Calculated properties

At the r2SCAN+rVV10//rev-vdW-DF2 level, CH3C(O)2CC(CH)O(ads) → CH3C(O)O(ads) + CHC(C)O(ads) on Ru(10-15) (remark: the same calculation in rev-vdW-DF2 missed its lab check) shows an activation energy (E_a) relative to the adsorbed reactant state of 0.72 eV.